With HSE06, we obtain for an interstitial Pd atom in c-indium oxide a minimum Pd–O interatomic distance in charge state +4 of 2.01 Å, a minimum Pd–O interatomic distance in charge state +3 of 2.03 Å, a minimum Pd–O interatomic distance in charge state +2 of 2.21 Å, a minimum Pd–O interatomic distance in charge state +1 of 2.22 Å and a minimum Pd–O interatomic distance in charge state 0 of 2.04 Å.
With r²SCAN, we obtain for interstitial Pd in rutile TiO2 (space group P42/mnm) a minimum Pd–O interatomic distance in charge state +4 of 1.94 Å, a minimum Pd–O interatomic distance in charge state +3 of 1.93 Å, a minimum Pd–O interatomic distance in charge state +2 of 1.95 Å and a minimum Pd–O interatomic distance in charge state 0 of 2.10 Å.